DFT results

formula	symmetry	method	remark	result
PdSe$_{2}$	Pnnm, No. 58	r2SCAN-L	-	N(E) within ~0.2 eV of E$_{F}$ 0.570 states/eV per atom
ScCu$_{2}$Zn	Fm-3m, No. 225	mBEEF	-	atomic volume 14.6 A^3/atom
Cd3SeTe2	P-3m1	SCAN	-	atomic volume 26.1 A^3/atom
TiFe$_{3}$Tl$_{2}$	P4/mmm, No. 123	hybrid DFT (HSE06)	doubtful	calculated bandgap 0.00 eV